Calculations on a neutral Ti vacancy in TiSiO4 [F-43m] (24-atom cell) with PBEsol+U yield a net spin magnetization integrated over the cell of 4 μ_B and a maximum site-projected spin moment of 0.811 μ_B.
Calculations on substitutional vanadium on the silicon site (site 2 of 2) in HfZrSi<sub>2</sub>O<sub>8</sub> [Cm] (25% V doping) with PBEsol yield a net spin magnetization integrated over the cell of 1 μ_B and a maximum site-projected spin moment of 0.662 μ_B.
With PBEsol, we obtain for Se substituting for Cl in LiInAsCl [R3m] (1 in 7) (remark: doubtful) a net spin magnetization integrated over the cell of 0.003 μ_B and a maximum site-projected spin moment of 0.000 μ_B.
With PBE+D3(BJ), we obtain for the Va<sub>Ge</sub><sup>0</sup> defect in Mg<sub>2</sub>SnGeO<sub>6</sub> [R3] (40-atom supercell) a net spin magnetization integrated over the cell of 4 μ_B and a maximum site-projected spin moment of 0.613 μ_B.
Calculations on the N<sub>O</sub> defect (3-fold site) in ordered Zr<sub>0.75</sub>Ti<sub>0.25</sub>O<sub>2</sub> [Fmm2] (sublattice concentration 1/16) with r2SCAN yield a net spin magnetization integrated over the cell of 1 μ_B.
With LDA, we obtain for the Ag<sub>Si</sub> defect in β-cristobalite silicon(IV) oxide [I-42d] (sublattice concentration 1/8) a net spin magnetization integrated over the cell of 3 μ_B and a maximum site-projected spin moment of 0.794 μ_B.
Calculations on a neutral O vacancy in Ba2LuNbO6 [Fm-3m] (30-atom cell) with PBE (remark: doubtful) yield a net spin magnetization integrated over the cell of 0.447 μ_B and a maximum site-projected spin moment of 0.071 μ_B.
Calculations on the Cr<sub>Mn</sub> defect (site 2 of 2) in MnZnSe<sub>2</sub> [R3m] (12.5% Cr doping) with PBEsol+U yield a net spin magnetization integrated over the cell of 39 μ_B and a maximum site-projected spin moment of 4.553 μ_B.
Calculations on the S<sub>i</sub><sup>0</sup> defect in gadolinium monosulfide [Fm-3m] (32-atom supercell) with r2SCAN (remark: not the ground state; doubtful) yield a net spin magnetization integrated over the cell of 113.2 μ_B.
With r2SCAN, we obtain for the Na<sub>Lu</sub><sup>0</sup> defect in LuNaSSe [I4<sub>1</sub>md] (32-atom supercell) (remark: doubtful: the moment doesn't fit the electron count, so bands are partly filled on this k-mesh) a net spin magnetization integrated over the cell of 1.359 μ_B and a maximum site-projected spin moment of 0.167 μ_B.
Calculations on Ge substituting for P in Zn2PI [R3m] (1 in 7) with PBEsol+D3 (remark: doubtful: the moment doesn't fit the electron count, so bands are partly filled on this k-mesh) yield a net spin magnetization integrated over the cell of 0.535 μ_B and a maximum site-projected spin moment of 0.133 μ_B.
Calculations on the Co<sub>Mg</sub> defect (4-fold site) in Mg<sub>2</sub>AlN<sub>2</sub>I [I-4m2] (sublattice concentration 1/10) with r2SCAN yield a net spin magnetization integrated over the cell of 2.998 μ_B and a maximum site-projected spin moment of 2.490 μ_B.
With r2SCAN, we obtain for the Va<sub>Pb</sub><sup>0</sup> defect (site 1 of 2) in KNaLi<sub>6</sub>Pb<sub>2</sub>O<sub>8</sub> [P1] (36-atom supercell) a net spin magnetization integrated over the cell of 4 μ_B and a maximum site-projected spin moment of 0.761 μ_B.
With PBEsol, we obtain for the Hg<sub>Al</sub> defect (site 4 of 6) in GaAl<sub>6</sub>N<sub>7</sub> [R3m] (5.56% Hg doping) a net spin magnetization integrated over the cell of 0.953 μ_B and a maximum site-projected spin moment of 0.186 μ_B.
Calculations on the Ru<sub>Co</sub> defect in β-cobalt metal (sublattice concentration 1/27) with PBE (remark: doubtful) yield a net spin magnetization integrated over the cell of 40.34 μ_B.
With PBE, we obtain for the As<sub>S</sub> defect in dipotassium monosulfide [Fm-3m] (sublattice concentration 1/8) a net spin magnetization integrated over the cell of 1 μ_B and a maximum site-projected spin moment of 0.264 μ_B.
Calculations on S substituting for Br in a sheet of ZrNBr (12.5% S) with PBEsol (remark: doubtful) yield a net spin magnetization integrated over the cell of 1 μ_B and a maximum site-projected spin moment of 0.184 μ_B.
With SCAN, we obtain for substitutional vanadium on the molybdenum site in a sheet of molybdenum(IV) selenide (25% V doping) a net spin magnetization integrated over the cell of 1 μ_B and a maximum site-projected spin moment of 0.761 μ_B.
Calculations on the Va<sub>K</sub><sup>0</sup> defect (4-fold site) in K<sub>3</sub>TaO<sub>8</sub> [I-42m] (24-atom supercell) with r2SCAN yield a net spin magnetization integrated over the cell of 0.999 μ_B and a maximum site-projected spin moment of 0.109 μ_B.
Calculations on the Va<sub>Mg</sub><sup>0</sup> defect in ordered Mg<sub>0.5</sub>Zn<sub>0.5</sub>O [P4/mmm] (32-atom simulation cell, +3% equibiaxial strain parallel to (001)) with PBE (remark: doubtful: the moment doesn't fit the electron count, so bands are partly filled on this k-mesh) yield a net spin magnetization integrated over the cell of 0.558 μ_B and a maximum site-projected spin moment of 0.037 μ_B.
With HSE06, we obtain for Sb substituting for Ti in brookite TiO2 [Pbca] (1 in 16) (remark: doubtful) a net spin magnetization integrated over the cell of 1 μ_B.
With PBE, we obtain for the Va<sub>Sn</sub><sup>0</sup> defect (site 1 of 2) in MgCdSn<sub>2</sub>O<sub>6</sub> [R3] (40-atom supercell) a net spin magnetization integrated over the cell of 4 μ_B and a maximum site-projected spin moment of 0.494 μ_B.
With PBE, we obtain for the Va<sub>F</sub><sup>0</sup> defect in matlockite-type BaFBr (24-atom supercell) (remark: doubtful) a net spin magnetization integrated over the cell of 1 μ_B.
With PBEsol+U, we obtain for the Hf<sub>V</sub><sup>0</sup> defect in HfVO<sub>4</sub> [Pmn2<sub>1</sub>] (24-atom supercell) a net spin magnetization integrated over the cell of 3 μ_B and a maximum site-projected spin moment of 1.053 μ_B.
With r2SCAN, we obtain for the Ti<sub>Sc</sub> defect in cryolite-type Na<sub>3</sub>ScCl<sub>6</sub> (sublattice concentration 1/4) a net spin magnetization integrated over the cell of 1 μ_B and a maximum site-projected spin moment of 0.833 μ_B.
Calculations on the Va<sub>Sb</sub><sup>0</sup> defect (5-fold site) in diantimony triselenide [Pnma] (40-atom supercell) with PBE+D3(BJ) (remark: doubtful: the moment doesn't fit the electron count, so bands are partly filled on this k-mesh) yield a net spin magnetization integrated over the cell of 0.555 μ_B and a maximum site-projected spin moment of 0.131 μ_B.
Calculations on the Ge<sub>Si</sub> defect (next to 6 Co and 3 Pd) in CoPdSi [P-62m] (sublattice concentration 1/9) with PBEsol (remark: doubtful) yield a net spin magnetization integrated over the cell of 4.245 μ_B.
With r2SCAN, we obtain for the F<sub>O</sub> defect in lead(II) metasilicate [Pm-3m] (sublattice concentration 1/24) (remark: doubtful) a net spin magnetization integrated over the cell of 0.407 μ_B and a maximum site-projected spin moment of 0.033 μ_B.
Calculations on a neutral Sc vacancy in ScInN2 [R-3m] (28-atom cell) with r2SCAN (remark: doubtful: the moment doesn't fit the electron count, so bands are partly filled on this k-mesh) yield a net spin magnetization integrated over the cell of 2.71 μ_B and a maximum site-projected spin moment of 0.276 μ_B.
With r2SCAN, we obtain for a neutral P vacancy (site 5 of 6) in InAl5P6 [P3m1] (48-atom cell) (remark: doubtful: the moment doesn't fit the electron count, so bands are partly filled on this k-mesh) a net spin magnetization integrated over the cell of 0.778 μ_B and a maximum site-projected spin moment of 0.057 μ_B.
With PBE, we obtain for the Va<sub>W</sub><sup>0</sup> defect in tetragonal tungstia [P4/nmm] (32-atom supercell) (remark: doubtful) a net spin magnetization integrated over the cell of 0.270 μ_B and a maximum site-projected spin moment of 0.078 μ_B.
With WC, we obtain for the Va<sub>Sb</sub><sup>0</sup> defect in K<sub>2</sub>SbNbO<sub>6</sub> [Pmm2] (40-atom supercell) a net spin magnetization integrated over the cell of 5 μ_B and a maximum site-projected spin moment of 0.693 μ_B.